First-principles data

compound & case & method & remark & segregation energy from a substitutional site in bulk Cu (negative if bound) [eV] \\
\hline
Bi at the Σ5 (310)[001] symmetric tilt grain boundary in fcc Cu & substituting for Cu 2.1 Å from the boundary plane, one solute atom per 0.81 nm² & DFT (r2SCAN) & this method missed its lab check & -0.65 \\